When InV7O18 in P-1 is calculated with r2SCAN+U, the shear elastic modulus is 25 GPa and the modulus of elasticity in tension is 61 GPa.